Crystal; Space group; Case; Theory; Result
Au5Ag6Sn; Immm; neutral gold vacancy (site 2 of 3), 36 atoms per supercell, pure elements as reference; DFT-PBEsol; defect formation energy 0.99 eV
ordered Rb0.5K0.5C; Pnma; (010) slab, 8.6 Å thick; DFT-HSE06; surface energy 0.26 J/m²